DFT results

GGA-PBEsol run on 2H-copper indium oxide in P6_3/mmc, (11-20) in-plane biaxial strain of -1.6% (remark: doubtful: the gap is so narrow that the bands may be crossed or inverted) finished: theoretical E_g^dir = 0.600 eV
GW (G0W0 from PBE) run on Mg1 Se3 Zn2 in P3m1 finished: theoretical E_g = 2.8 eV
r²SCAN run on Fe1 In1 O7 Zn4 in P6_3/mmc finished: net magnetization = 0.4 μ_B/atom
GGA-PBE run on C4 Ge2 Si5 Sn1 in Pmm2 finished: formation energy = 0.3 eV atom⁻¹
r²SCAN run on cesium tetrabromozincate (Cs2ZnBr4) in Pnma, +1.5% axial strain in the [010] direction finished: average electron effective mass = 0.38 m0
B3LYP run on ordered Cd0.2Mg0.8O in I-4m2 finished: theoretical E_g = 3.8 eV
rVV10 run on ordered Sn0.5Ge0.5Te in Pmn2_1, (010) in-plane biaxial strain of -0.75% finished: maximum first-shell bond length around tellurium = 3.038 Å, strain along the (010) plane normal = 0.288 %
PET-OMat-S (machine-learned potential) run on Li6BSi2 in P-62m finished: isotropic shear modulus μ (Hill approximation) = 24.65 GPa, Hill Young's modulus E_H = 63.48 GPa, single-crystal elastic constant C11 = 106.6 GPa, single-crystal elastic constant C12 = 21.21 GPa, single-crystal elastic constant C13 = 0.73 GPa, single-crystal elastic constant C33 = 199.3 GPa